{"formula": "Si-I", "case": "Te substitutional adjacent to a N interstitial defect (Te_Si–N_i), charge +1, Cs symmetry, local vibrational mode: the highest of 3", "xc": "RPBE at r²SCAN's lattice", "harmonic wavenumber for a supercell of 64 lattice sites with single-k-point sampling [1/cm]": 1013}